{"formula": "Rh5CuAl4", "sg": "P4/mmm", "case": "(110) surface, 4.2 Å film", "xc": "r2SCAN", "surface energy per unit area [J/m2]": 2.18}